Computed values

| crystal | symmetry | system | functional | remark | result |
|---|---|---|---|---|---|
| InGaZnO4 | P2/m | vacancy of In next to interstitial H, Ga and Zn ordered in rows, charge -1, spin 1/2, on the In site with 6 O at a mean 2.19 Å, about Cs symmetry, nucleus: O with 1 Zn at 2.02 Å and 2 In at 2.22 to 2.23 Å, with the most spin | HSE06 hybrid DFT | - | isotropic ¹⁷O hyperfine coupling a -50.1 MHz; axial ¹⁷O hyperfine coupling b (A∥ = a + 2b) -132 MHz; quadrupole coupling eQVzz/h of ¹⁷O -14.6 MHz; field-gradient asymmetry η 0.02; net spin on the atom (in its Voronoi cell) 0.922 electrons; net s spin on the atom (in its PAW sphere) 0.013 electrons |
| F on O's site in amorphous In-Ga-Zn oxide (In:Ga:Zn = 2:1:2) | - | at an O site originally bonded to Zn at 1.88 Å, Ga at 2.07 Å, In at 2.16 Å, In at 2.34 Å | DD-PBE0 | a learned potential made the glass; not checked against measurements; one site in one model | reaction energy of filling the O vacancy (negative if favourable) (from ½F2, charge 0 when empty and +1 when filled, Fermi level at the conduction band minimum) -4.42 eV; reaction energy of filling the O vacancy (negative if favourable) (from ½F2, charge +2 when empty and +1 when filled, Fermi level at the conduction band minimum) -4.43 eV |
| tetragonal CaCo2Si2 | I4/mmm | - | GGA-PBEsol | not checked against measurements | electron-phonon coupling constant λ 0.178; transport electron-phonon coupling constant λ_tr (along a) 0.183; transport electron-phonon coupling constant λ_tr (along c) 0.190; logarithmic average phonon energy ω_log 26.7 meV |
| Σ3 asymmetric tilt GB in fcc Al, (77-5) plane of one grain facing (-1 -1 11) of the other, tilt axis [1-10] | - | - | GGA-PBEsol | the same calculation in r2SCAN missed its lab check | grain boundary energy 0.403 J/m² |